First-principles data

formula; space group; case; theory; remark; formation energy relative to that of off-center N on Al's site, at the 2a Al site [eV]
Al3 Ru2; I4/mmm, No. 139; N at a vacancy of Ru near Ru on Al's site, replacing one 2a Al atom; RPBE; not checked against measurements; -0.26